Computed values

[PET-MAD-S 1.6 (machine-learned potential)] V₃P [#223]: lowest optical phonon at the zone centre (negative if imaginary) = 198.0 cm⁻¹
[DFT (PBEsol)] MoCo2 [Cmcm]: lowest optical phonon at the zone centre (negative if imaginary) = 126.7 cm⁻¹
[DFT (PBEsol)] Cd₃ZnTe₃S [#25], uniaxial strain ∥ [001]: +2%: lowest optical phonon at the zone centre (negative if imaginary) = 29.53 cm⁻¹
[Stillinger-Weber (force field)] Cd3Hg2STe4 [R3m]: lowest optical phonon at the zone centre (negative if imaginary) = 26.75 cm⁻¹
[DFT (PBEsol)] La₄Sc₄SeS [#12], at the lattice parameters of La₄Al₄SeS: lowest optical phonon at the zone centre (negative if imaginary) = -49.50 cm⁻¹
[DFT (r2SCAN)] Sr₃Sb₂O₈ [#166]: lowest optical phonon at the zone centre (negative if imaginary) = -106.8 cm⁻¹, mean electronic relative permittivity = 3.361, long-wavelength refractive index (mean over directions) = 1.833, birefringence (extraordinary less ordinary index) = 0.021
[DFT (LDA)] beta-PbO₂, +1.5% equibiaxial strain in (110), other strain components zero: lowest optical phonon at the zone centre (negative if imaginary) = 62.12 cm⁻¹
[DFT (PBEsol)] LaZnPO [#166]: lowest optical phonon at the zone centre (negative if imaginary) = 70.04 cm⁻¹
[HSE06+D3(BJ)] Re₂MoS₄Se₂ [#187] (remark: doubtful: the result may have an error that comes from the set-up or the analysis): lowest optical phonon at the zone centre (negative if imaginary) = -208.6 cm⁻¹
[DFT (r2SCAN)] rock-salt HfC [Fm-3m], +3% biaxial strain in the (111) plane, other dimensions held: lowest optical phonon at the zone centre (negative if imaginary) = 353.5 cm⁻¹
[DFT (r2SCAN)] wurtzite-derived Mg₂SbN₃, uniaxial strain ∥ [001]: -1.6%: lowest optical phonon at the zone centre (negative if imaginary) = 142.3 cm⁻¹, mean lattice thermal conductivity at 300 K = 41.18 W/(m K), mean lattice thermal conductivity at 300 K with a single isotope of each element = 42.72 W/(m K)
[SevenNet-0 (machine-learned potential)] L12 CrPd3 [Pm-3m], +2.25% shear strain between [110] and [001] (remark: not the ground state): lowest optical phonon at the zone centre (negative if imaginary) = 81.10 cm⁻¹
[DFT (PBEsol)] Ca2MoO5 [C2]: lowest optical phonon at the zone centre (negative if imaginary) = 160.7 cm⁻¹, mean electronic relative permittivity = 3.844, long-wavelength refractive index (mean over directions) = 1.961
[PET-MAD-S 1.6 (machine-learned potential)] Mg₅ZnTe₆ [#162], uniaxial strain ∥ [0001]: +2%: lowest optical phonon at the zone centre (negative if imaginary) = 36.01 cm⁻¹
[DFT (PBEsol)] In4Co4BiSb3 [P-43m], -1% uniaxial strain along [110]: lowest optical phonon at the zone centre (negative if imaginary) = 59.95 cm⁻¹
[DFT (r2SCAN)] NaAuS [Cmcm]: lowest optical phonon at the zone centre (negative if imaginary) = 38.17 cm⁻¹, mean lattice thermal conductivity at 300 K = 1.338 W/(m K), mean lattice thermal conductivity at 300 K with a single isotope of each element = 1.341 W/(m K)
[rVV10] MgFePt₂ [#123], biaxially strained by -0.5% in the (001) plane: lowest optical phonon at the zone centre (negative if imaginary) = 76.68 cm⁻¹
[DFT (PBEsol)] ScCdAlO4 [R3m]: lowest optical phonon at the zone centre (negative if imaginary) = 79.08 cm⁻¹, mean electronic relative permittivity = 4.461, long-wavelength refractive index (mean over directions) = 2.112, birefringence (extraordinary less ordinary index) = 0.012
[DFT (r2SCAN)] BaSr₃O₄ [#221], biaxially strained by -2% in the (001) plane: lowest optical phonon at the zone centre (negative if imaginary) = 10.98 cm⁻¹
[SevenNet-0 (machine-learned potential)] C15 TiCo₂: lowest optical phonon at the zone centre (negative if imaginary) = 75.13 cm⁻¹
[DFT (LDA)] SnGeS4 [I-4], +3% biaxial strain in the (100) plane: lowest optical phonon at the zone centre (negative if imaginary) = 66.25 cm⁻¹
[DFT (r2SCAN)] Ta₂NbSn₂ [#127]: lowest optical phonon at the zone centre (negative if imaginary) = 36.11 cm⁻¹
[DFT (r2SCAN)] Cu₂Co₂PtNi [#123], biaxially strained by -1% in the (001) plane: lowest optical phonon at the zone centre (negative if imaginary) = 78.56 cm⁻¹
[hybrid DFT (HSE06)] LuCuSi [P63mc], +3% biaxial strain in the (0001) plane: lowest optical phonon at the zone centre (negative if imaginary) = 95.13 cm⁻¹